compound & case & functional & remark & ¹⁷O quadrupolar coupling constant C_Q [MHz] \\
\hline
amorphous In-Ga oxide (In:Ga = 1:5) & O atom (bonded to 3 Ga; 2.59 Å from the defect) at interstitial H (charge -1; as H on metal; nearest metals Ga at 1.9 Å, In at 1.9 Å, Ga at 3.0 Å, Ga at 3.2 Å and Ga at 3.5 Å) & LAK on r2SCAN geometries & such values missed their lab check; a learned potential made the glass; usually not the lowest form at this charge & 5.31 \\